DFT results

Compound	Space group	Case	Theory	Remark	Result
Si(100)-(2×1) in the aligned arrangement of OH and H, one of each per dimer, the OH all on the same side of the row	-	recoil ejection of Si from the surface, Si given momentum along the outward surface normal, 4 Si-Si bonds to the rest of the surface, Δz = 3.26 Å below the highest atom, 1.18 nm² cell, 0 K	r²SCAN molecular dynamics	this method missed its lab check on differences between elements' cohesive energies; it probably has to squeeze past another atom; a weaker kick sends it skimming sideways, and might free it in the end	recoil ejection threshold 13.5 eV; ratio of the recoil energy threshold to the removal energy with atoms held fixed 1.50
Al/Rh-terminated RhAl(110) with one Rh atom 4.3 Å below the surface replaced by Pd	-	-	rev-vdW-DF2	this method missed its lab check on pure metals	E_f(Pd_Rh) with respect to solid Pd and Rh 0.55 eV
a-Al2O3 with OH coverage of 7.2 nm⁻²	-	surface Al atom (bonded to 4 O, and to N of the adsorbate; 1.7 Å below the adsorbate-free surface's top heavy atom) beside intact adsorbed SiH2(NEt2)2, surface coverage 0.45 nm⁻²	r²SCAN ΔSCF on r²SCAN+rVV10 geometries	its lab check passed, but had no case like this; one small patch, and a learned potential made the glass; the surface is metastable, as it has a lower form; its calibration, in a metal, may not carry over	Al 2p3/2 core ionization energy (relative to the vacuum level of the surface with no adsorbate, calibrated using one experimental peak) 79.78 eV
As vacancy near the pseudomorphic In0.5Al0.5As/In0.5Ga0.5As(001) interface	-	9.5 Å into the In0.5Ga0.5As from interface 2, at a site bonded to 2 Ga + 2 In, Fermi level at the VBM of In0.5Ga0.5As, against grey As	DFT (r2SCAN)	one site in one model; the defect moves or rebonds away from this site; not converged with the cell's size; not checked against measurements	defect formation energy in charge state -3 4.84 eV
TiB2	P6/mmm	F trapped at a vacancy of Ti, F next to 1 B, including the vacancy's formation, F taken from HF with release of H2, removed Ti referred to the pure element	PBEsol on rescaled r²SCAN geometries	not checked against measurements	solution energy without ZPE correction 9.07 eV; dissolution energy with r2SCAN zero-point correction 9.03 eV
reaction IrCl(CO)3* → IrCl(CO)2* + CO* on Si-terminated IrSi(011) (axes b < a < c) precovered with 7.6 Si per nm²	-	lateral cell area: 1.57 nm²	rev-vdW-DF2	this method missed its lab check on clean surfaces' barriers; only an estimate, as no saddle converged	transition-state energy relative to the gas-phase reactant -2.25 eV; transition-state energy relative to that on the clean surface, both referenced to the gas phase 0.66 eV
a-SiO2, 1.4 free OH per square nanometre	-	ligand transfer O* + Hhfac → O-H* + hfac*, which hands hfac to a top Si atom (originally bonded to 4 O), A = 1.45 nm² per surface cell	HSE06-D3(BJ)//r²SCAN+rVV10	not checked against measurements; another Si also takes a fifth neighbour, which the equation doesn't show; one patch of a glass that a learned potential made; the site is in a strained three-membered ring; the surface is metastable, as it has a lower form	reaction energy relative to the separated reactants, surface in its most stable configuration found -1.54 eV
bare Si(001)-(2×1) surface, biaxial strain +3.0%	-	reaction Bi (second layer) + Si (top layer) → Bi (top layer) + Si (second layer) (direct exchange between the top two layers; the two bonded atoms swap places directly, with no adatom or vacancy to help), lateral cell area of 2.51 nm²	rev-vdW-DF2//r²SCAN+rVV10	not checked against measurements; a bare dimer is flat rather than buckled in some state; on this stretched face a flat dimer may be lower	reaction energy for forming the product at the most favourable site found -1.26 eV
the gas-phase protolysis Al(CH3CH(CH3)O)(CH3)I + HI → Al(CH3CH(CH3)O)I2 + CH4	-	-	transition-state theory with Eckart tunneling on PBE0-D3(BJ)//ωB97X-D3(BJ)	the same calculation in ωB97M-V missed its lab check on rates	log₁₀ of the rate coefficient in cm³ molecule⁻¹ s⁻¹ at 100 °C in the high-pressure limit -16.0; log₁₀ of the rate coefficient in cm³ molecule⁻¹ s⁻¹ at 200 °C in the high-pressure limit -15.7; log₁₀ of the rate coefficient in cm³ molecule⁻¹ s⁻¹ at 300 °C in the high-pressure limit -15.4; log₁₀ of the rate coefficient in cm³ molecule⁻¹ s⁻¹ at 400 °C in the high-pressure limit -15.1
boron nitride	F-43m, no. 216	substitutional manganese impurity at the boron site, charge -1, spin 5/2, about Td symmetry, nucleus: B with 4 N at 1.50 to 1.59 Å, 2.6 Å from the atom with the most spin, mean of 12 alike	hybrid DFT (HSE06)	in a test radical the isotropic part was over 25% off the all-electron value	a_iso(¹¹B) 2.22 MHz; axial part b of the boron-11 hyperfine tensor (where A∥ = a + 2b) 1.26 MHz
adsorbate-free rutile-type TiO2(110)	-	ordered monolayer of the alcohol C12H26O (R-OH → RO* + H*, R = dodecyl, H* on a surface anion), packing density 3.49 molecules/nm², 2 per supercell	optB88-vdW on rev-vdW-DF2 geometries	not checked against measurements; sensitive to the slab's thickness; protons moved, so the layer isn't quite the equation's product	reaction energy per molecule relative to the uncoated surface and gas-phase molecules (negative = favorable) -2.61 eV
InGaZnO4 in the amorphous state	-	O atom (bonded to 3 In and 1 Ga; 3.62 Å from the defect) at an O vacancy with one H 2.3 Å away (charge +1; as H on metal; the missing O was bonded to 1 In, 1 Ga and 2 Zn; the metals nearest to the vacant site are Ga at 2.0 Å, Zn at 2.2 Å, Zn at 2.4 Å, In at 3.0 Å and Ga at 3.1 Å)	DFT (r2SCAN)	such values missed their lab check; a learned potential made the glass	¹⁷O quadrupole coupling constant (C_Q) -2.42 MHz; EFG tensor asymmetry 0.81
monoclinic hafnium(IV) oxide	P21/c, no. 14	pair made of a substitutional fluorine impurity at the oxygen site and a substitutional niobium impurity at the hafnium site, charge 0, spin 1, on the O site with 3 Hf at a mean 2.08 Å, about C1 symmetry, nucleus: Hf with 7 O at 2.02 to 2.26 Å, 3.92 Å from the atom with the most spin	hybrid DFT (HSE06)	hardly checked against measurements for such a metal; the isotropic part lacks core polarization	isotropic component of the ¹⁷⁷Hf hyperfine tensor 3.63 MHz; dipolar ¹⁷⁷Hf hyperfine coupling constant T (A∥ = a_iso + 2T) -0.22 MHz
fluorinated wurtzite ZnO(10-10) with 11.9 F per nm²	-	C atom (in C5H7O2; bonded to 3 H and C; one of 2 alike) of reacted acetylacetone (enol) (split into C5H7O2 (on Zn) and H (on O)), surface coverage 0.75 nm⁻²	PBEsol ΔSCF on r²SCAN+rVV10 geometries	its lab check passed, but had no case like this; the surface is metastable, as it has a lower form; other products may be lower	C 1s core ionization energy (relative to the vacuum level of the surface with no adsorbate, calibrated using one experimental peak) 290.77 eV
H interstitial in amorphous In-Ga-Zn-O (In:Ga:Zn = 2:1:1)	-	171-atom cell, configuration 7	DD-PBE0 + transition-state theory with r²SCAN prefactors	a learned potential made the glass; the activation energy is too high, to judge by measurements	log10 of the pre-exponential factor of the diffusion coefficient in cm²/s, q = +1, from 100 to 400 °C -1.1
gallium(III) antimonide	F-43m, no. 216	stretched along [111] with all other stress components relaxed to a constant 4 GPa hydrostatic pressure, stress and strain in excess of their hydrostatic values	DFT (r2SCAN)	-	Ga-Sb bond length (most elongated bond of this type) under a tensile strain of 12.5% 2.819 Å; Ga-Sb bond length (most elongated bond of this type) under a tensile strain of 15% 2.875 Å; Ga-Sb bond length (most elongated bond of this type) under a tensile strain of 17.5% 2.942 Å; Ga-Sb bond length (most elongated bond of this type) under a tensile strain of 20% 3.020 Å; Ga-Sb bond length (most elongated bond of this type) under a tensile strain of 22.5% 3.100 Å; Ga-Sb bond length (most elongated bond of this type) under a tensile strain of 25% 3.179 Å
a 4-atom Nb cluster on bare β-Mo2N(001)	-	lowest flat-lying form	DFT (PBEsol)	-	min. d(Nb–Nb), intracluster 2.57 Å; nearest-neighbor distance to a surface N atom 2.02 Å; net Bader charge of the cluster 1.07 e; total Hirshfeld spin moment of the cluster 0.0 μ_B; cluster adhesion energy referenced to the unrelaxed gas-phase cluster in its supported shape (positive means bound) 13.71 eV
amorphous mixed oxide of indium, gallium and zinc in the atomic proportions 2:1:3	-	In atom (bonded to 6 O at 2.13 to 2.36 Å), non-defective cell, melt-quench realization 3	HSE06 on r²SCAN geometries	such values missed their lab check, which had only other elements; a learned potential made the glass; the sign means little, as η is near 1	¹¹⁵In quadrupolar coupling constant C_Q -121 MHz
the reaction Ru(CH2CHCH2)2(cod)* → Ru(CH2CHCH2)(cod)* + CH2CHCH2* on Ru(0001) precovered with 7.5 O per nm²	-	1.59 nm² cell, cod: 1,5-cyclooctadiene	rev-vdW-DF2	this method missed its lab check on clean surfaces' barriers; the saddle is mainly another motion than the bond's breaking; the clean surface's value is doubtful	transition-state energy relative to that on the clean surface, both referenced to the gas phase 0.82 eV
beta-Ga2O3	C2/m	Be on Ga's site next to Ca on Ga's site, in its lowest form at each charge	hybrid DFT (HSE06)	not checked against measurements	relaxation volume at charge -1, Fermi level at the top of the valence band 4.8 Å³; relaxation volume (charge state -1, electron reservoir at the CBM) -2.6 Å³
gallium monoarsenide	-	substitutional palladium impurity at the gallium site, spin-polarized, total moment 2 μB at charge state -1 and 1 μB at charge state -2	DFT (r2SCAN)	the spin is unsure; this method missed its lab check	(2-/-) thermodynamic transition level above the valence band edge 0.93 eV; (2-/-) thermodynamic transition level below the conduction band edge 0.02 eV
rhombohedral lanthanum aluminium oxide	-	pair made of a vacancy on the oxygen sublattice and a vacancy on the oxygen sublattice, charge +2, atom: Al with 4 O at 1.83 to 1.91 Å, 1.9 Å from the defect	r²SCAN ΔSCF	such values missed their lab check, which had only other elements	Al 2p core-level shift relative to the perfect crystal -0.65 eV; initial-state Al 2p binding-energy shift with respect to the pristine crystal 0.03 eV; final-state contribution to the Al 2p core-level shift relative to the perfect crystal -0.68 eV
amorphous Ga-Zn mixed oxide with a molar Ga-to-Zn ratio of 1:5	-	O atom (neighbours Ga at 1.81 Å (which has 4 O), Zn at 1.93 Å (4 O), Zn at 1.96 Å (4 O)), melt-quench model no. 4, without defects, 1 eV smearing, energy calibration from the experimental ZnO peak position	r²SCAN with half a core hole	such values missed their lab check; a learned potential made the glass	O K-edge absorption threshold (taken at a cross-section of 0.25 Mb) 532.14 eV; center of gravity of the O K-edge absorption from 528 to 548 eV 539.05 eV; oxygen K-edge absorption peak energy (1st of 3 peaks) 535.3 eV; O K-edge NEXAFS peak energy (2nd peak out of 3) 537.2 eV; O K-edge XANES peak position (peak 3 of 3) 544.5 eV
shorted MIM structure with TiC(001) plates and a (001)-oriented P4mm PbZr0.5Ti0.5O3 insulator	-	17 cation planes thick, ending in (Zr,Ti)O2, ordered alloy, rock-salt TiC strained to fit the film, abrupt single-domain model	PBEsol on r²SCAN+rVV10 geometries	the same calculation in r2SCAN+rVV10 missed its lab check; the electrode is strained by up to 7.7%; carriers spilled into the film in r2SCAN+rVV10, so barriers and fields reflect a pinned band edge, not the interface; includes any change in the interface's bonding	n-type Schottky barrier for P away from the electrode relative to P toward it 1.09 eV
rupture of the Ga–O linkage of Ga(OH)2(H2O)–OSi(OH)3 (a molecular model of gallium silicate) on reaction with H3PO4 in water	-	3 additional explicit H₂O, etchant at 1 mol L⁻¹, path starting with binding of the new group at the metal center	r²SCAN-D4/SMD//B3LYP-D4	this method missed its lab check; includes the metal's uptake of water; the metal may hold too few waters; forms with a further bridge, which can be much lower, were left out	G_rel of the reactant complex (RC) at 25 °C, with the infinitely separated reactants set to zero -35.1 kJ/mol; ΔG(INT1) at 25 °C relative to separated reactants (scissile bond intact, incoming non-water ligand coordinated to the metal) -10.7 kJ/mol; G_rel of the 2nd TS (H transfer, 25 °C, reference: reactants at infinite separation) -14.3 kJ/mol; second-intermediate free energy referenced to the free reactants (bond not yet broken, entering group other than water bonded to the metal, 25 °C) -50.6 kJ/mol; Gibbs free energy at 25 °C of the 3rd intermediate (bond uncleaved, newly coordinated non-aqua ligand on the metal) minus that of the isolated reactants -37.2 kJ/mol; relative Gibbs energy of TS4 (Ga-O bond breaking, 25 °C, separated reactants set to zero) -22.2 kJ/mol
BAs (space group F-43m) doped with 5.7×10²⁰ cm⁻³ C occupying 1.56% of the As sublattice	-	periodic charge-neutral doping, pristine r2SCAN lattice constants, SOC not included	DFT (r2SCAN)	not checked against measurements	E_VBM − EF 0.247 eV; energy difference between the conduction band edge and the Fermi level (Ec − EF) 1.609 eV
Mo(CH2CHCHCH2)3 adsorbed on Mo(110) already carrying 11.4 O adatoms per square nanometre	-	lateral cell area: 1.75 nm²	rev-vdW-DF2	this method missed its lab check on clean surfaces; the layer has a lower arrangement that the search missed	energy of adsorption (negative = exothermic) -2.02 eV
aluminium nitride	-	substitutional sodium impurity at the aluminum site, charge 0, spin 1, about Cs symmetry, nucleus: N with 3 Al at 1.82 to 1.84 Å and 1 Na at 2.20 Å, 3.55 Å from the atom with the most spin	DD-PBE0 on HSE06 geometries	-	¹⁴N isotropic hyperfine coupling constant 1.46 MHz; ¹⁴N dipolar HFCC A_dip (A∥ = A_iso + 2A_dip) 1.63 MHz; ¹⁴N nuclear quadrupole coupling constant -0.35 MHz; local spin population from Voronoi analysis 0.067 electrons
pre-reaction complex of the gas-phase protolysis Sc(CH3O)Br2 + CH3OH → Sc(CH3O)2Br + HBr	-	spin singlet	PBE0-D3(BJ)//ωB97X-D3(BJ)	not checked against measurements	enthalpy relative to the separated reactants at 298 K -120.9 kJ/mol
luzonite Ga3AlAs4	P-43m	C on Al's site, an ordered alloy	DFT (r2SCAN)	-	dNN(C–As) at q = +1 2.10 Å; magnitude of the C displacement from its lattice site for defect charge +1 0.02 Å; dNN(C–As) at q = 0 2.14 Å; magnitude of the C displacement from its lattice site for defect charge 0 0.01 Å; dNN(C–As) at q = -1 1.98 Å; magnitude of the C displacement from its lattice site for defect charge -1 1.06 Å
initially bare Cu(111), after adding 9.1 Cl per nm²	-	one impact of a neutral 15 eV Ar atom, incident along the normal, aimed at a point 0.1 Å from the highest Cu atom, on a line that passes 1.83 Å from Cl 1.6 Å above the top and 1.97 Å from Cl 1.6 Å above the top, slab at 0 K, at the moment of the greatest force on the projectile	r²SCAN molecular dynamics	one trajectory, not a mean	force acting on the projectile 10.7 eV/Å; projectile KE 6.44 eV
the reaction Cu(Me-amd)* → Cu(CH3NC(CH3)NCH2)* + H* on Al-terminated θ-CuAl2(001) precovered with 21.9 Cu per nm²	-	1.46 nm² cell, Me-amd: N,N'-dimethylacetamidinate	RPBE//rev-vdW-DF2	the layer has a lower arrangement that the search missed; the surface itself rearranges; counts from the reactant's rearranged layer; the top may be too high, as its layer is in a higher form than the reactant's; the layer is metastable; the clean surface was searched harder than the layer; the clean surface's value is doubtful	transition-state energy relative to that on the clean surface, both referenced to the gas phase 0.86 eV